Compound; Case; Method; Remark; Theoretical mean energy of the minority-spin impurity band in the gap (above the valence band edge) [eV]; Theoretical bottom of the minority-spin impurity band in the gap (above the valence band edge) [eV]; Theoretical top of the minority-spin impurity band in the gap (above the valence band edge) [eV]; Filling of the minority-spin impurity band in the gap [%]; Share on P of the minority-spin impurity band in the gap [%]; Share on P's neighbors of the minority-spin impurity band in the gap [%]
2H-MoTe2 (P63/mmc) with a substitutional P_Te density of 2.6×10²⁰ cm⁻³ (1% of the Te sublattice); bulk layered crystal, periodic array of neutral dopants, at the undoped r2SCAN+rVV10 lattice, no spin-orbit coupling; r2SCAN on r2SCAN+rVV10 geometries; "not checked against measurements; the valence band edge is ill-defined"; 0.27; 0.25; 0.28; 1; 16; 19